Computed values

Crystal & Space group & Case & Method & Result \\
\hline
Mg2PtPd & Cmmm & Au substituting for Pt, 25% Au & LAK & DOS near EF (about ±0.4 eV) 0.260 states/eV per atom \\
IrLa₃O₇ & Cmcm & - & r²SCAN & DOS near EF (about ±0.4 eV) 0.219 states/eV per atom; spin polarization near EF -77.68 %; maximum local spin moment 0.955 μ_B \\
Pt₂SrB & P3₂12 & point defect C_B, 1-in-9 replacement & r²SCAN & DOS near EF (about ±0.4 eV) 0.327 states/eV per atom \\
Ir₃HfB₄ & P3̄ & neutral point defect V_Ir, 48-atom host supercell & v2-sregTM & DOS near EF (about ±0.4 eV) 0.240 states/eV per atom \\